Within r²SCAN, silicon-site beryllium complexed with the oxygen interstitial in 4H-silicon carbide (4H polytype, charge 0, Cs symmetry, atom: the defect's Be, with 1 O and 2 C as neighbours) is found to have an Einstein frequency along the stiffest axis (all other atoms fixed) of 920 cm^-1, a middle principal Einstein frequency of the atom with the rest of the lattice held fixed of 787 cm^-1 and a lowest principal Einstein frequency of the atom with the rest of the lattice held fixed of 417 cm^-1.
Substitutional oxygen complexed with substitutional tin in cubic diamond (carbon) (charge +1, Cs symmetry, atom: the defect's O, with 2 C and 1 Sn as neighbours) was studied in RPBE at r2SCAN's lattice, where its Einstein frequency along the stiffest axis (all other atoms fixed) equals 878 cm^-1.